Simulation summary

Within HSE, a (001)-oriented ScBiO<sub>3</sub> surface in No. 14 (11.3 Å film) is found to have a specific surface energy of 0.4 J/m^2.
a (001)-oriented Sc<sub>2</sub>Ge surface in No. 129 (22.3 Å film) was studied in DFT-LDA (remark: doubtful: it includes the strain energy of another functional's geometry), where its specific surface energy equals 1.1 J/m^2.
a (100)-oriented V<sub>8</sub>Ni surface in No. 139 (17.4 Å film) was studied in GGA-PBEsol (remark: doubtful: the cells may be in different spin or electronic states, so their differences needn't come from the stated change), where its specific surface energy equals 3.3 J/m^2.
Within PET-OMat-S (machine-learned potential), a (110)-oriented CaLaIrCu surface in No. 38 (8.6 Å film) is found to have a specific surface energy of 0.8 J/m^2.
Within HISS+SOC, a (110)-oriented LiInF<sub>3</sub> surface in No. 2 (8.8 Å film) (remark: doubtful: it includes the strain energy of another functional's geometry) is found to have a specific surface energy of 1.1 J/m^2.
Within GGA-PBEsol, the (11-20) surface of Fe5Si in P-3m1 (7.9 Å film) is found to have a specific surface energy of 2.7 J/m^2.
Within DFT-LDA, a (100)-oriented BaAg<sub>2</sub>BSe<sub>4</sub> surface in No. 121 (6.8 Å film) (remark: doubtful: it includes the strain energy of another functional's geometry) is found to have a specific surface energy of 0.6 J/m^2.
a (110)-oriented vacancy-ordered double perovskite cesium hexachlorozirconate surface (14.6 Å film) was studied in DFT-LDA (remark: doubtful: it includes the strain energy of another functional's geometry), where its specific surface energy equals 0.1 J/m^2.
Within TM, the (10-11) surface of V in Im-3m (10.2 Å film) (remark: doubtful: it includes the strain energy of another functional's geometry) is found to have a specific surface energy of 2.9 J/m^2. Measurements on V (bcc, Im-3m) find a mean surface energy of 2.5 J/m².
Within PET-MAD-S 1.6 (machine-learned potential), a (110)-oriented Nb<sub>3</sub>Rh surface in No. 225 (4.5 Å film) is found to have a specific surface energy of 2.4 J/m^2.
The (110) surface of HfRuFeGa in F-43m (4.3 Å film) was studied in r²SCAN, where its specific surface energy equals 1.7 J/m^2.
Within r²SCAN, a (010)-oriented Cd<sub>2</sub>OS surface in No. 8 (7.7 Å film) is found to have a specific surface energy of 0.6 J/m^2.